Relaxed structures from a DFT study of Si3Ge (P-4m2) with S on 6.25% of the Ge sites (7.5×10²⁰ cm⁻³); ordered alloy, periodic array of neutral dopants, at the undoped r2SCAN lattice

They can include metastable forms, forms that only their symmetry keeps from distorting, and reference structures, such as a clean host or a free molecule. Many lattices were held, and may come from another functional.

A doped cell (15 Ge, 1 S and 48 Si atoms), relaxed in r2SCAN on the undoped crystal's lattice:
64
Lattice="0 0 -10.9852 7.7711 7.7711 5.4926 7.7711 -7.7711 -5.4926" pbc="T T T"
Si 7.771 -5.782 -15.028
Si 5.834 -3.893 -12.397
Si 9.708 -3.893 -12.397
Ge 3.891 -3.892 -10.984
Ge 7.771 -3.888 -10.989
S 0 0 -10.983
Ge 3.88 -0.001 -10.969
Ge 7.771 -0.003 -10.984
Ge 11.662 -0.001 -10.969
Si 7.771 -5.827 -9.586
Si 3.892 -1.948 -9.58
Si 7.771 -1.946 -9.582
Si 11.65 -1.948 -9.579
Si 3.892 1.945 -9.578
Si 7.771 1.942 -9.582
Si 11.65 1.945 -9.578
Si 5.842 -5.818 -8.236
Si 9.701 -5.818 -8.236
Si 1.954 -1.932 -8.238
Si 5.832 -1.941 -8.237
Si 9.71 -1.94 -8.237
Si 13.588 -1.932 -8.238
Si 1.953 1.926 -8.24
Si 5.832 1.937 -8.237
Si 9.71 1.937 -8.236
Si 13.589 1.927 -8.239
Si 5.824 -3.881 -6.895
Si 9.718 -3.881 -6.895
Si 1.946 -0.002 -6.888
Si 5.826 -0.002 -6.892
Si 9.716 -0.002 -6.891
Si 13.596 -0.002 -6.888
Si 5.825 3.878 -6.895
Si 9.717 3.878 -6.894
Ge 7.771 -3.894 -5.506
Ge 3.885 -0.002 -5.484
Ge 7.771 -0.003 -5.491
Ge 11.657 -0.002 -5.484
Ge 3.88 3.879 -5.492
Ge 7.77 3.889 -5.503
Si 7.771 -1.954 -4.083
Si 3.88 -1.939 -4.077
Si 11.662 -1.939 -4.077
Si 3.881 1.936 -4.078
Si 7.771 1.948 -4.083
Si 11.662 1.936 -4.078
Si 7.771 5.773 -4.037
Si 5.825 -1.948 -2.744
Si 9.717 -1.948 -2.744
Si 5.825 1.944 -2.744
Si 9.717 1.944 -2.744
Si 1.995 0 -1.449
Si 5.82 -0.002 -1.405
Si 9.723 -0.002 -1.405
Si 13.548 0 -1.448
Si 5.834 3.888 -1.41
Si 9.708 3.888 -1.411
Ge 3.891 3.889 0.002
Ge 7.771 3.884 -0.003
Ge 11.651 3.889 0.002
Ge 7.771 7.768 0.002
Si 7.771 5.823 1.401
Si 5.842 5.816 2.751
Si 9.7 5.816 2.751
